First-principles data

6R-tantalum disulfide, Ce replacing Ta (site 2 of 2), 1/8 substitution | rVV10 | density of states within about 0.4 eV of the Fermi level 0.608 states/eV per atom
Hf2VC3 (P-3m1), Ge substituting for C (next to 3 Hf and 3 V), 1 in 12 | LAK | density of states within about 0.4 eV of the Fermi level 0.320 states/eV per atom
Ge2Si3C3 (Amm2), neutral Ge interstitial, 32-atom cell | WC | density of states within about 0.4 eV of the Fermi level 0.170 states/eV per atom
cubic TiCo₄Cu (F-43m, No. 216), neutral Ti antisite on the Cu site, 24 atoms per supercell | DFT (LDA) | density of states within about 0.4 eV of the Fermi level 1.374 states/eV per atom | spin polarisation near the Fermi level -37.23 % | net spin moment of the cell 11.26 μB | largest spin moment on one atom 0.841 μB
tetragonal Ta₃V₄Sn (P4/mmm, No. 123) | r2SCAN+SOC | density of states within about 0.4 eV of the Fermi level 1.083 states/eV per atom
VAgGa (P4/nmm) | DFT-PBEsol | density of states within about 0.4 eV of the Fermi level 0.479 states/eV per atom
cubic MgCu₅ (F-43m, No. 216), neutral Mg antisite on the Cu site (6-fold site), 48 atoms per supercell | AM05 | density of states within about 0.4 eV of the Fermi level 0.359 states/eV per atom
orthorhombic Ba₂MgGa₄Al₃ (C222, No. 21) | r2SCAN+rVV10+SOC | density of states within about 0.4 eV of the Fermi level 0.291 states/eV per atom